Calculated properties

Ca2Al2Se5 (P-3m1), +1% biaxial strain in the (0001) plane; MACE-MPA-0+D3(BJ) (machine-learned potential) (remark: without LO-TO splitting); highest optical phonon frequency at Γ: 441 1/cm